Simulation summary

alpha-quartz SiO2 (space group P3221), As on Si's site next to interstitial F, charge +1, spin 1/2, about C1 symmetry, nucleus: Si with 4 O at 1.60 to 1.65 Å, 2.57 Å from the atom with the most spin; r²SCAN on HSE06 geometries (remark: the isotropic part lacks core polarization); isotropic ²⁹Si hyperfine coupling a: 15.3 MHz; axial ²⁹Si hyperfine coupling b (A∥ = a + 2b): -0.74 MHz